First-principles data

According to r²SCAN ΔSCF, an O atom (neighbours Ga at 1.78 Å (which has 4 O), Zn at 1.93 Å (5 O), In at 2.16 Å (5 O); 2.53 Å from the defect) at interstitial H (charge -1; as H on metal; nearest metals Zn at 1.7 Å, In at 1.8 Å, Ga at 3.0 Å, Zn at 3.0 Å and Ga at 3.5 Å) in a-InGaZnO4 model prepared by cooling at 270 K/ps (remark: not checked against measurements; a learned potential made the glass; usually not the lowest form at this charge; without the cell's charged background, about 0.2 eV higher per unit of positive charge) has an O 1s core-level binding energy shift relative to the O average in the defect-free film of -0.22 eV. According to r²SCAN with a full core hole, an O atom (neighbours Ga at 1.84 Å (which has 3 O), Zn at 1.96 Å (4 O), In at 2.07 Å (6 O); 3.0 Å from the defect) at an O vacancy (charge 0; the missing O was bonded to 1 Ga and 2 Zn; nearest metals Zn at 1.5 Å, Ga at 1.6 Å, Zn at 1.8 Å, Zn at 3.4 Å and In at 3.6 Å) in amorphous 1:1:4 indium-gallium-zinc oxide (broadening width 1 eV, energies corrected to reproduce the experimental peak in ZnO) (remark: such values missed their lab check; a learned potential made the glass) has a X-ray absorption onset E_onset at the O K edge (0.25 Mb criterion) of 531.33 eV, a centroid energy of the O K-edge absorption spectrum between 528 and 548 eV of 538.81 eV, a position of the 1st of 3 absorption peaks at the O K edge of 534.3 eV, an absorption peak position E_peak at the O K edge (peak 2 of 3) of 537.2 eV and an oxygen K-edge NEXAFS peak position (3rd peak out of 3) of 544.1 eV. At the r²SCAN+rVV10 level, EtNH2 adsorbed on amorphous SiO2 with 4.1 OH per nm² (intact molecule, surface coverage 0.69 nm^-2) (remark: one small patch, and a learned potential made the glass; the surface is metastable, as it has a lower form) shows a deformation energy of the surface of 0.38 eV, an energy cost of distorting the adsorbate from its free geometry to its adsorbed geometry of 0.01 eV, an interaction energy of adsorbate and substrate frozen in their adsorbed geometries of -1.51 eV and an adsorption energy contribution from nonlocal vdW correlation of -0.26 eV. At the r²SCAN level, Co on Hf's site in monoclinic HfO2 (P21/c) shows a number of singly occupied orbitals in the +1 charge state of 2, a number of singly occupied orbitals in the -1 charge state of 4, a number of singly occupied orbitals in the -2 charge state of 3, a number of singly occupied orbitals in the -3 charge state of 2, a m_loc(Co), q = +1, PAW-sphere projection of 1.36 μ_B and a m_loc(Co), q = -1, PAW-sphere projection of 3.02 μ_B. At the B3LYP-D4/C-PCM level, the first transition state in the aqueous cleavage of the Si-O bond of Si(OH)2-O in the ring Si(OH)2O(SiH2O)2 (a cluster model of strained SiO2) by HF2⁻ (3 further explicit waters, etchant at 1 mol/L, associative path; at this point: Si-F forms) shows a length of the Si–O bond to the leaving group of 1.684 Å, an absolute value of the imaginary frequency of 147 cm-1, a forming Si–F bond distance of 2.182 Å and an angle between the incoming and leaving groups at the reaction center of 177 deg. At the r²SCAN+rVV10 level, t-HfO2:Mg (P42/nmc) with 6.25% Mg on the cation sublattice and 3.12% charge-compensating V_O on the O sublattice (on a (001) polar-phase template at 0% epitaxial strain, in its own energetically favored orientation, one Hf30Mg2O62 quasirandom configuration) (remark: not checked against measurements; the tetragonal cell is distorted, and is tetragonal only on average) shows a mean high-frequency relative permittivity of 4.60. According to a collision-limit estimate on PBE0-D3(BJ) with Lindemann falloff, the gas-phase reaction NbCl4 → NbCl3 + Cl (remark: not checked against measurements) has a lg(k_upper / s⁻¹) at 300 °C, 100 Pa of N2 of -19.9. According to r²SCAN ΔSCF on HSE06 geometries, an O atom (bonded to 1 H at 0.96 Å, 1 Si at 1.67 Å and 1 Zr at 2.32 Å; bonded to the added H; 0.9 Å into the amorphous SiO2 from the interface) at interstitial H (charge +1; 1.4 Å into the amorphous SiO2 from the interface) in a stack of orthorhombic Hf0.5Zr0.5O2(100) on amorphous SiO2 (remark: atoms' shifts narrowly missed their lab check; one small model of the interface; the alloy is an ordered stand-in; includes this model's interface dipole) has a core-level O 1s binding-energy shift (relative to the mean line inside the orthorhombic Hf0.5Zr0.5O2 without the defect) of 2.99 eV. At the r²SCAN+rVV10//rev-vdW-DF2 level, solid Al(C9H11F6N2O)(Me)2 (C9H11F6N2O has SMILES CN(C)CCN=C(C=C([O-])C(F)(F)F)C(F)(F)F) (hypothetical P21/c molecular crystal with the packing of its In counterpart, primitive cell with Z = 4, disorder represented by an ordered model) (remark: the same calculation in rev-vdW-DF2 missed its lab check on differences between like compounds; melting and decomposition are ignored) shows a log10 of the vapor pressure in Pa at 25 °C of -2.9, a log10 of the vapor pressure in Pa at 75 °C of 0.0, a log10 of the vapor pressure in Pa at 125 °C of 2.1 and a temperature giving 1 Torr saturation vapor pressure over the solid of 399 K. At the r²SCAN level, a Ga atom (bonded to 4 O; 3.14 Å from the defect) at an O vacancy (charge 0; the missing O was bonded to 2 In and 1 Ga; nearest metals Ga at 1.5 Å, In at 1.7 Å, In at 2.7 Å, Ga at 3.1 Å and Ga at 3.2 Å) in non-crystalline In-Ga oxide of metal composition In:Ga = 1:1 (remark: not checked against measurements; a learned potential made the glass; with the core hole its sign may differ) shows a ΔEB(Ga 1s, initial state) with respect to the pristine-film Ga average of -0.23 eV and an initial-state chemical shift of the Ga 1s XPS binding energy from the same atom's defect-free value of 0.05 eV. According to r²SCAN, a Zn atom (bonded to 4 O; 3.13 Å from the defect) at interstitial H (charge -1; as H on metal; nearest metals Zn at 1.7 Å, Zn at 1.9 Å, Zn at 2.3 Å, Zn at 2.6 Å and Zn at 3.1 Å) in non-crystalline In-Zn oxide of metal composition In:Zn = 1:5 (remark: not checked against measurements; a learned potential made the glass; usually not the lowest form at this charge; without the cell's charged background, about 0.2 eV higher per unit of positive charge; with the core hole its sign may differ) has a ΔEB(Zn 1s, initial state) with respect to the pristine-film Zn average of 0.23 eV and an initial-state chemical shift of the Zn 1s XPS binding energy from the same atom's defect-free value of 0.08 eV. According to GGA-PBEsol, hexagonal titanium diboride (relaxed using the r2SCAN functional) has a Fermi velocity averaged over the Fermi surface of 6.20 ×10⁵ m/s. At the ωB97M-V/C-PCM//B3LYP-D4 level, the aqueous cleavage of the Ge-O bond of GeF3-OSiH3 (a cluster model of SiGe's oxide) by H2O2 (keeping its O-O bond) (3 added explicit waters, c(etchant) = 1 mol/L, along the associative path) (remark: this method missed its lab check; no saddle was found, so a constrained structure stands in for it) shows a Gibbs free energy difference ΔG at 25 °C of transition state 1 (Ge-O formation accompanied by H transfer) with respect to the sum of the isolated reactants of 40.1 kJ/mol. According to r²SCAN+rVV10, Zn-Zr co-doped wurtzite AlN with 8.33% Zn and 8.33% Zr on the cation sites ((0001) growth plane, +1% biaxial strain, one quasi-random Al40Zn4Zr4N48 simulation cell, free of domain walls) (remark: not checked against measurements) has an elastic constant C11 of 344 GPa, an elastic constant C12 of 132 GPa, an elastic constant C13 of 114 GPa, an elastic constant C33 of 296 GPa and an elastic constant C44 of 109 GPa. At the BEEF-vdW on rescaled rev-vdW-DF2 geometries level, one Pd atom replacing one Si atom 4.4 Å under the Si-terminated (111) face of TiSi2 in the C54 structure (crystal axes a, b, c in order of increasing length) (remark: the same calculation in rev-vdW-DF2 missed its lab check on pure metals; the clean surface is partly reconstructed) shows a ΔE_sub (Pd from Pd(s), Si to Si(s)) of 0.83 eV. According to scalar-relativistic r²SCAN, the Ag + Sb system (two neutral atoms in free space) (energetically lowest electronic state obtained) has an energy of the highest occupied orbital at an internuclear distance of 1.4 Å of -5.20 eV, an energy of the highest occupied orbital at an internuclear distance of 1.5 Å of -5.38 eV, an energy of the highest occupied orbital at an internuclear distance of 1.6 Å of -5.51 eV, an energy of the highest occupied orbital at an internuclear distance of 1.8 Å of -5.40 eV, an energy of the highest occupied orbital at an internuclear distance of 2 Å of -5.32 eV and an energy of the highest occupied orbital at an internuclear distance of 2.2 Å of -5.30 eV. According to ωB97M-V/C-PCM//B3LYP-D4, the breaking of the silicon-silicon bond in SiH(SiH3)2-SiH3 (a molecular model of silicon) by the NH2O⁻ ion in water (3 added explicit waters, c(etchant) = 1 mol/L, along the associative path) (remark: this method missed its lab check) has a free energy of activation ΔG_act (25 °C, max. rise from reactants or any prior minimum) of 55.7 kJ/mol and a common logarithm of the transition-state theory (TST) rate per bond per second in 1 molar etchant at 25 °C of 3.0. At the PBE0-D3(BJ) level, the gas-phase reaction SiF3(OSiH3) → SiF2(OSiH3) + F shows a r(Si-F), leaving ligand, reactant geometry of 1.570 Å, a sum of Wiberg-Mayer bond orders to the leaving ligand of 0.68, an inverse compliance constant of the breaking bond of 592 N/m, a q_Bader(LG), reactant (LG = leaving group) of -0.84 e and a vertical bond dissociation energy, electronic energy only of 668 kJ/mol. At the scalar-relativistic MP2 level, the He + Sb system (two neutral atoms in free space) (lowest potential curve found, separated-atom asymptote set to zero) (remark: not checked against measurements) shows an energy relative to the separated atoms at R = 1.4 Å of 5.316 eV, an energy relative to the separated atoms at R = 1.5 Å of 4.059 eV, an energy relative to the separated atoms at R = 1.6 Å of 3.261 eV, an energy relative to the separated atoms at R = 1.8 Å of 2.414 eV, an energy relative to the separated atoms at R = 2 Å of 1.463 eV and an energy relative to the separated atoms at R = 2.2 Å of 0.839 eV. At the ωB97M-V//ωB97X-D3(BJ) level, the gas-phase dissociative electron attachment e⁻ + ZrCl3(StBu) → ZrCl3 + StBu⁻ (remark: not checked against measurements) shows a thermodynamic energy threshold E_thr at 0 K of 1.54 eV. According to r²SCAN+rVV10, Pd_S in free-standing monolayer penta-PdS2 (remark: such values missed their lab check) has an E(-1/0) - E_VBM of 1.70 eV, an E_CBM - E(-1/0) of -0.26 eV and a vacuum-aligned ε(0/-1) of -4.05 eV. According to LC-ωPBE-D3(BJ)/SMD//B3LYP-D4, Ge-Sn bond breaking by HF2⁻(aq) in GeSn modeled as a GeH3-SnH3 cluster (adduct-free direct pathway, 1 M etchant, 3 added explicit waters) (remark: this method missed its lab check; no saddle was found, so a constrained structure stands in for it) has a ΔG‡ of the first step (concerted Ge–F formation and Ge–Sn cleavage) measured from the separated reactants at 25 °C of 141.7 kJ/mol and a free energy of the second transition state (formation of the Ge–O bond) relative to the isolated reactants at 25 °C of 141.5 kJ/mol. According to BEEF-vdW on rescaled rev-vdW-DF2 geometries, the P_Ru defect 4.3 Å beneath the Al-terminated (100) surface of RuAl (remark: the same calculation in rev-vdW-DF2 missed its lab check on pure metals) has an E_form(P_Ru) with respect to PH3(g) − 3/2 H2(g) and solid Ru of 0.95 eV. At the r²SCAN+rVV10 level, the reaction SiH2Cl* + H* → SiH2* + HCl(g) (elimination from an adsorbed fragment; the group's Cl leaves with the other site's H) at the two atoms of one dimer (Ge-SiH2Cl and Ge-H) on otherwise H-passivated Si(001)-2×1 surface (2.36 nm² surface cell) (remark: not checked against measurements; a lower path may exist) shows an E_act, measured from the start of the reaction coordinate of 2.89 eV.